Calculated properties

Within r²SCAN+rVV10, Ta2MoTe2S4 in P3m1 is found to have a sizes of spin moments (with spin-orbit coupling, Ta) of 0.27 μB and a net spin moment (with spin-orbit coupling) of 1.17 μB per formula unit.

Within r²SCAN+U, Y₃Cu₂CmO₈ in P4mm is found to have a sizes of spin moments (with spin-orbit coupling, Cu) of 0.56 μB and a sizes of spin moments (with spin-orbit coupling, Cm) of 6.12 μB.